When the 4H-SiC/a-Si0.5Zr0.5O1.71N0.19 interface is calculated with dielectric-dependent PBE0 (remark: a learned potential made the glass), the computed forbidden gap width of the dielectric is 6.069 eV.
We ran r2SCAN with HSE06 band edges on a WRh3/AlGaAs2(001) stack (remark: this method failed its lab check) and found that its electron Schottky barrier is 0.98 eV and its hole Schottky barrier is 0.76 eV.
When tetragonal K2HgO2(001) with a tetragonal tungsten disilicide (110) overlayer is calculated with r2SCAN+rVV10 (remark: this method failed a lab check: work of separation), the work of interfacial separation is 0.34 J/m2.
When orthorhombic rhodium(III) oxide (001) with a monoclinic Nb2Se3(10-1) overlayer is calculated with r2SCAN+rVV10, the shortest interatomic distance across the interface is 1.97 Å and the interface dipole Δ is -0.95 eV.
We ran r2SCAN with HSE06 band edges on Sb on InP(001) (remark: this method failed a lab check: a barrier's change between two contacts on one III–V crystal; this method failed a lab check: a barrier's change between two nitrides or other such compounds on Si or Ge) and found that its electron Schottky barrier is 0.49 eV and its hole Schottky barrier is 0.85 eV.
We ran r2SCAN+rVV10 with HSE06 band edges on Al3Sc(111) on Al2O3(100) (β-gallia structure) and found that its electron Schottky barrier is 2.69 eV.
When P-3m1 CaMg2N2(0001) on R3m InSe(0001) is calculated with r2SCAN+rVV10 with HSE06 band edges, the valence band offset ΔE_v (positive if lower in InSe) is 1.09 eV and the conduction band offset ΔE_c (positive if lower in InSe) is 3.27 eV.
When cubic cadmium selenide (100) with a tetragonal strontium disulfide (001) overlayer is calculated with r2SCAN+rVV10, the work of interfacial separation is 1.52 J/m2, the shortest interatomic distance across the interface is 2.52 Å and the interface dipole Δ is 0.32 eV.